formula & system & method & result \\
\hline
RhNiAl$_{2}$ intermetallic & (110)-oriented film, around 12 angstroms thick, outermost aluminum swapped out for cobalt & DFT-PBEsol & net spin moment 0.38 μB/atom \\
barium platinum silicide (BaPt$_{4}$Si$_{4}$) & (100)-oriented film, thickness: approx. 13 Å, indexing: ordered cell & DFT-HSE06 & workfunction 4.18 eV \\